When the recoil ejection of SiCl from the surface of (101) surface of α-cristobalite (SiO₂) with 4.9 Cl nm⁻² (1.63 nm² cell, 0 K, initial velocity along the outward normal given to the whole SiCl unit, which is anchored by 3 Si-O bonds and whose Si sits 1.88 Å below the top atom) is calculated with DFT (r2SCAN), the mean d_Si-O to the surface prior to the kick is 1.61 Å, the intra-group Si-Cl bond length in the unkicked structure is 2.01 Å, the group Bader charge q_Bader before recoil is 2.42 e, the Bader charge on the kicked Si atom before the kick is 3.17 e and the average QTAIM charge of the O atoms directly bonded to it before the impulse is -1.62 e.